First-principles data

compound & space group & case & functional & avg. NN distance r$_{NN}$ [Å] & film thickness measured between the outermost atomic centers [Å] & separation of the closest pair of atoms [Å] \\
\hline
Pb5S3Te2 & R-3m & (010) surface, 4.3 Å film & r²SCAN & 2.810 & 2.419 & 2.709 \\
CuZnTe$_2$ & No. 156 & (11$\bar{2}$0) facet, 6.2 Å film & r²SCAN & 2.534 & 4.662 & 2.503 \\